ReAl7Y24O48 (P1, triclinic) was studied in r2SCAN (remark: the magnetic order is undecided), where its largest atomic moment equals 0.72 μB, its magnetisation equals 0.02 T and its lead of parallel spins over the best other order equals 0.0 meV per magnetic atom.
Ca7FeTa32O88 (C2) was studied in r2SCAN (remark: the magnetic order is undecided), where its largest atomic moment equals 3.34 μB and its magnetisation equals 0.03 T.
Ru47Co16Ge (Cm, monoclinic) was studied in r2SCAN (remark: the magnetic order is undecided), where its largest atomic moment equals 1.38 μB, its magnetisation equals 0.00 T and its size of the spin polarisation at Fermi level equals 0.00 %.
Within r2SCAN, Ni5DyP2 (Immm, orthorhombic) (remark: 4f moments left out; the magnetic order is undecided) is found to have a largest atomic moment of 0.24 μB, a magnetisation of 0.09 T, a size of the spin polarisation at Fermi level of 22 % and a lead of parallel spins over the best other order of 1 meV per magnetic atom.
RuCdIn2 (P42/mnm) was studied in r2SCAN+rVV10, where its largest atomic moment equals 0.47 μB, its magnetisation equals 0.08 T, its size of the spin polarisation at Fermi level equals 24 % and its lead of parallel spins over the best other order equals 5 meV per magnetic atom.
Within r2SCAN, Fe3BaAs3 (P21/m, monoclinic) (remark: the magnetic order is undecided) is found to have a largest atomic moment of 2.83 μB, a magnetisation of 0.62 T and a size of the spin polarisation at Fermi level of 4 %.
BaGd2O4 (Pnma) was studied in r2SCAN, where its largest atomic moment equals 6.85 μB, its magnetisation equals 0.00 T and its lead of parallel spins over the best other order equals -3 meV per magnetic atom.
Within r2SCAN, RuYCaSrO6 (P21, monoclinic) is found to have a largest atomic moment of 1.60 μB, a magnetisation of 0.00 T and a lead of parallel spins over the best other order of -29 meV per magnetic atom.
Within r2SCAN+U+rVV10, V3BaO8 (P21/m, monoclinic) is found to have a largest atomic moment of 0.68 μB, a magnetisation of 0.00 T and a lead of parallel spins over the best other order of -2 meV per magnetic atom.
Within r2SCAN, IrYNaO4 (Amm2, orthorhombic) (remark: the magnetic order is undecided) is found to have a largest atomic moment of 0.53 μB, a magnetisation of 0.03 T, a size of the spin polarisation at Fermi level of 13 % and a lead of parallel spins over the best other order of -1 meV per magnetic atom.
Rh15CoNi8O32 (Cm, monoclinic) was studied in r2SCAN+U (remark: the magnetic order is undecided), where its largest atomic moment equals 2.59 μB, its magnetisation equals 0.00 T, its size of the spin polarisation at Fermi level equals 42 % and its lead of parallel spins over the best other order equals -6 meV per magnetic atom.
Within r2SCAN+U, europium(II) molybdate (EuMoO4) (I41/a, tetragonal) is found to have a largest atomic moment of 6.50 μB, a magnetisation of 0.99 T, a size of the spin polarisation at Fermi level of 100 % and a lead of parallel spins over the best other order of 29 meV per magnetic atom.
MnMg15S16 (Im-3m, cubic) was studied in r2SCANh (remark: the magnetic order is undecided), where its largest atomic moment equals 4.45 μB, its magnetisation equals 0.10 T and its lead of parallel spins over the best other order equals -1 meV per magnetic atom.
Ir8Cu8Sr15LiO48 (P1, triclinic) was studied in r2SCAN+U, where its largest atomic moment equals 1.09 μB, its magnetisation equals 0.00 T, its size of the spin polarisation at Fermi level equals 7 % and its lead of parallel spins over the best other order equals -36 meV per magnetic atom.
Within r2SCAN, Sr2Ni (C2/m) (remark: the magnetic order is undecided) is found to have a largest atomic moment of 0.36 μB, a magnetisation of 0.03 T, a size of the spin polarisation at Fermi level of 0.00 % and a lead of parallel spins over the best other order of 1 meV per magnetic atom.
Within r2SCAN+U, tetragonal SFMO (I4/m, tetragonal) is found to have a largest atomic moment of 3.95 μB, a magnetisation of 0.38 T, a size of the spin polarisation at Fermi level of 100 % and a lead of parallel spins over the best other order of 10 meV per magnetic atom. In the lab, it shows a saturation magnetisation of 0.339 T (tetragonal double perovskite, low temperature).